{"compound": "bare (111)-oriented rhodium surface", "system": "F atom (bonded to 2 Rh of the surface) of reacted NF3 (split into N (on Rh) and 3 × F (on Rh)), coverage = 1.01/nm2", "method": "r2SCAN+rVV10", "remark": "other products may be lower", "length of the shortest bond from fluorine to surface rhodium [Å]": 2.12, "longest F–Rh(surf) bond length [Å]": 2.13, "vertical position with respect to the top non-H surface atom prior to adsorption [Å]": 1.7}